r²SCAN gives Ag<sub>2</sub>PO<sub>4</sub> (space group Fddd, orthorhombic) (remark: doubtful: it relaxed to a cell whose proportions differ from the given one's by over 8%) a volume of 13 Å³/atom.